First-principles data

HISS+SOC gives PtAg3Zn4 (P4/mmm) an electronic density of states near the Fermi level (within about 0.2 eV) of 0.211 states/eV per atom.

r2SCAN+SOC predicts that CrB-type YGe (Cmcm) has an electronic density of states near the Fermi level (within about 0.2 eV) of 0.457 states/eV per atom and an average Fermi velocity of 4.959 10⁵ m/s.

HSE gives tetragonal HfZrIn intermetallic (P4/nmm) an electronic density of states near the Fermi level (within about 0.2 eV) of 0.650 states/eV per atom.

vdW-DF-C09 predicts that rhombohedral AlLaPtAu intermetallic (R3m) has an electronic density of states near the Fermi level (within about 0.2 eV) of 0.596 states/eV per atom and an average Fermi velocity of 5.564 10⁵ m/s.

r2SCAN+rVV10 gives trigonal PdAuNiSn$_2$ intermetallic (P3m1) an electronic density of states near the Fermi level (within about 0.2 eV) of 0.369 states/eV per atom.

WC gives orthorhombic magnesium mercury oxide (MgHg$_2$O$_3$) (Immm) (remark: doubtful: it relaxed to a cell whose proportions differ from the given one's by over 8%) an electronic density of states near the Fermi level (within about 0.2 eV) of 0.184 states/eV per atom.

r2SCAN+rVV10 gives As3AlN3P (P3m1) an electronic density of states near the Fermi level (within about 0.2 eV) of 0.239 states/eV per atom.

v2-sregTM predicts that trigonal barium platinum bismuth oxide (BaPtBiO$_6$) (P312) (+1% axial strain along [11$\bar{2}$0] at fixed cross-section) has an electronic density of states near the Fermi level (within about 0.2 eV) of 0.874 states/eV per atom.